Computed values

When monoclinic Co₃Na₂S₄ (Cm, monoclinic) is calculated with DFT (r2SCAN), the crystal density is 3.37 g/cc, the energy relative to the most stable decomposition products is 71 meV atom⁻¹ and the cohesive energy (E_coh) is 3.83 eV atom⁻¹. We ran DFT (r2SCAN) on tetragonal Pt₂Li₃H₁₂ (P4̄m2, tetragonal) and found that its crystal density is 5.03 g/cc, its energy relative to the most stable decomposition products is 141 meV atom⁻¹, its cohesive energy (E_coh) is 2.79 eV atom⁻¹ and its density of states at the Fermi level is 0.09 per eV per atom. We ran r²SCAN+rVV10 on hexagonal NdCsS₂ (P6₃/mmc, hexagonal) and found that its crystal density is 4.60 g/cc and its energy relative to the most stable decomposition products is -145 meV atom⁻¹. We ran DFT (r2SCAN) on cubic cobalt orthogermanate (Fd3̄m, cubic) and found that its crystal density is 5.88 g/cc and its cohesive energy (E_coh) is 4.96 eV atom⁻¹. When V2AlB6 (R-3m) (no spin) is calculated with DFT (r2SCAN), the crystal density is 4.51 g/cc, the cohesive energy (E_coh) is 6.08 eV atom⁻¹ and the density of states at the Fermi level is 0.36 per eV per atom. We ran DFT (r2SCAN) on tetragonal CdSi₂As₂ (I4₁/amd, tetragonal) and found that its crystal density is 4.53 g/cc, its energy relative to the most stable decomposition products is 86 meV atom⁻¹, its cohesive energy (E_coh) is 3.31 eV atom⁻¹ and its density of states at the Fermi level is 0.11 per eV per atom. Experimentally, MoThB4 (Cmmm) has a density of 9.05 g/cm³ (X-ray density, X-ray diffraction). We ran DFT (r2SCAN) on orthorhombic MoThB₄ (Cmmm, orthorhombic) and found that its crystal density is 9.02 g/cc, its energy relative to the most stable decomposition products is -18 meV atom⁻¹, its cohesive energy (E_coh) is 6.66 eV atom⁻¹ and its density of states at the Fermi level is 0.33 per eV per atom. When hexagonal Zn₂LuPS₂ (P6₃mc, hexagonal) is calculated with r²SCAN+rVV10, the crystal density is 5.54 g/cc, the energy relative to the most stable decomposition products is 5 meV atom⁻¹ and the cohesive energy (E_coh) is 4.19 eV atom⁻¹. As measured, MnAs (phase not stated) has a density of 6.18 g/cm³ (hexagonal). When cubic manganese arsenide (Fm3̄m, cubic) is calculated with DFT (r2SCAN), the crystal density is 6.04 g/cc, the energy relative to the most stable decomposition products is 49 meV atom⁻¹, the cohesive energy (E_coh) is 3.45 eV atom⁻¹ and the density of states at the Fermi level is 0.30 per eV per atom. We ran DFT-PBE on tetragonal AlCo₄MnZr₂ (I4₁/amd, tetragonal) and found that its crystal density is 7.40 g/cc, its energy relative to the most stable decomposition products is 45 meV atom⁻¹, its cohesive energy (E_coh) is 5.32 eV atom⁻¹ and its density of states at the Fermi level is 0.48 per eV per atom. When Sr4Bi2O (I4/mmm) is calculated with DFT (r2SCAN), the crystal density is 5.88 g/cc, the energy relative to the most stable decomposition products is -78 meV atom⁻¹ and the cohesive energy (E_coh) is 3.80 eV atom⁻¹. When monoclinic Bi₃SbF₁₂ (Pm, monoclinic) is calculated with DFT (r2SCAN), the crystal density is 7.22 g/cc, the energy relative to the most stable decomposition products is 24 meV atom⁻¹ and the cohesive energy (E_coh) is 3.80 eV atom⁻¹. When rhombohedral Cs₂ClF (R3̄m, rhombohedral) is calculated with r²SCAN+rVV10, the crystal density is 4.05 g/cc, the energy relative to the most stable decomposition products is 43 meV atom⁻¹ and the cohesive energy (E_coh) is 3.53 eV atom⁻¹. When tetragonal AgCsCl₂ (P4/mbm, tetragonal) is calculated with DFT (r2SCAN), the crystal density is 3.82 g/cc, the energy relative to the most stable decomposition products is 28 meV atom⁻¹ and the cohesive energy (E_coh) is 2.98 eV atom⁻¹. When tetragonal Pb₂Pd (I4/mcm, tetragonal) is calculated with DFT-PBEsol, the crystal density is 12.58 g/cc and the density of states at the Fermi level is 0.50 per eV per atom. When Co3IrS8 (R-3) is calculated with DFT (r2SCAN), the crystal density is 5.94 g/cc, the energy relative to the most stable decomposition products is -3 meV atom⁻¹, the cohesive energy (E_coh) is 4.22 eV atom⁻¹ and the density of states at the Fermi level is 0.21 per eV per atom. We ran DFT (r2SCAN) on orthorhombic CoFeP (Pnma, orthorhombic) and found that its crystal density is 7.50 g/cc, its energy relative to the most stable decomposition products is -32 meV atom⁻¹, its cohesive energy (E_coh) is 4.69 eV atom⁻¹ and its density of states at the Fermi level is 0.25 per eV per atom. In experiments on Bi2PbTe4 (R-3m), the density is 7.92 g/cm³ (trigonal). When rucklidgeite (Bi₂PbTe₄) is calculated with r²SCAN+rVV10, the crystal density is 7.64 g/cc, the energy relative to the most stable decomposition products is 7 meV atom⁻¹ and the cohesive energy (E_coh) is 2.93 eV atom⁻¹. We ran rev-vdW-DF2 on tetragonal stannane (I4/mmm, tetragonal) and found that its crystal density is 4.48 g/cc, its energy relative to the most stable decomposition products is 431 meV atom⁻¹ and its density of states at the Fermi level is 0.10 per eV per atom. We ran DFT (r2SCAN) on Ti2ReB2 (P4/mbm) and found that its crystal density is 9.06 g/cc, its energy relative to the most stable decomposition products is -64 meV atom⁻¹, its cohesive energy (E_coh) is 6.76 eV atom⁻¹ and its density of states at the Fermi level is 0.21 per eV per atom. When trigonal Mn₂SrSb₂ (P3̄m1, trigonal) is calculated with DFT-PBE, the crystal density is 5.32 g/cc, the energy relative to the most stable decomposition products is 105 meV atom⁻¹, the cohesive energy (E_coh) is 3.27 eV atom⁻¹ and the density of states at the Fermi level is 0.10 per eV per atom. We ran r²SCAN+rVV10 on ZnHfN2 (P63mc) and found that its crystal density is 9.43 g/cc, its energy relative to the most stable decomposition products is -62 meV atom⁻¹ and its cohesive energy (E_coh) is 5.72 eV atom⁻¹. We ran DFT (r2SCAN) on Ni6Be3Si (P4/mmm) and found that its crystal density is 7.22 g/cc, its energy relative to the most stable decomposition products is 15 meV atom⁻¹, its cohesive energy (E_coh) is 4.84 eV atom⁻¹ and its density of states at the Fermi level is 0.28 per eV per atom. When orthorhombic Zr₅GeSb₃ (Cmcm, orthorhombic) is calculated with DFT (r2SCAN), the crystal density is 7.66 g/cc, the energy relative to the most stable decomposition products is 117 meV atom⁻¹, the cohesive energy (E_coh) is 5.22 eV atom⁻¹ and the density of states at the Fermi level is 0.56 per eV per atom. In the lab, BaS3 (P-421m) shows a density of 3.94 g/cm³. When tetragonal barium trisulfide (P4̄2₁m, tetragonal) is calculated with DFT-PBE, the crystal density is 3.80 g/cc and the cohesive energy (E_coh) is 3.85 eV atom⁻¹. We ran DFT (r2SCAN) on FePd (P4/nmm) and found that its crystal density is 9.82 g/cc, its energy relative to the most stable decomposition products is 4 meV atom⁻¹, its cohesive energy (E_coh) is 4.50 eV atom⁻¹ and its density of states at the Fermi level is 0.61 per eV per atom. In the lab, LiZnSb (GaGeLi type, P63mc) shows a density of 5.222 g/cm³. We ran DFT (r2SCAN) on half-Heusler lithium zinc antimonide and found that its crystal density is 5.05 g/cc, its energy relative to the most stable decomposition products is 6 meV atom⁻¹ and its cohesive energy (E_coh) is 2.31 eV atom⁻¹. We ran DFT-PBE on tetragonal Sn₃CuK (I4mm, tetragonal) and found that its crystal density is 5.59 g/cc, its energy relative to the most stable decomposition products is 10 meV atom⁻¹, its cohesive energy (E_coh) is 2.92 eV atom⁻¹ and its density of states at the Fermi level is 0.38 per eV per atom. Measurements on Fe(OH)3 (phase not stated) find a density of 3.12 g/cm³ and a cohesive energy of 2639.8 kJ/mol, or 3.9085 eV per atom (298 K). When Fe(OH)3 (Cc) is calculated with r²SCAN+rVV10, the crystal density is 3.45 g/cc, the energy relative to the most stable decomposition products is 29 meV atom⁻¹ and the cohesive energy (E_coh) is 4.20 eV atom⁻¹. We ran DFT (r2SCAN) on Ag2PdCl6 (P312) and found that its crystal density is 4.28 g/cc and its cohesive energy (E_coh) is 2.55 eV atom⁻¹. We ran r²SCAN+U on cubic WGdRa₂O₆ (Fm3̄m, cubic) and found that its crystal density is 9.39 g/cc and its energy relative to the most stable decomposition products is -29 meV atom⁻¹. We ran DFT (r2SCAN) on CsCl-type InRh and found that its crystal density is 10.99 g/cc, its energy relative to the most stable decomposition products is -46 meV atom⁻¹, its cohesive energy (E_coh) is 4.44 eV atom⁻¹ and its density of states at the Fermi level is 0.64 per eV per atom.